[PET-OMAD-S (machine-learned potential)] PbCd3Te4 (space group R3m) (remark: without LO-TO splitting): top zone-centre optical mode = 152 cm-1
[MEAM (force field)] MnCo4Fe4 (space group I4/mmm) (remark: without LO-TO splitting): top zone-centre optical mode = 266 cm-1
[PBEsol] V2Ti4C3N3 (space group P3m1) (remark: without LO-TO splitting): top zone-centre optical mode = 687 cm-1
[PET-OMat-S (machine-learned potential)] Ti4V2Ge5 (space group Ibam) (remark: without LO-TO splitting): top zone-centre optical mode = 343 cm-1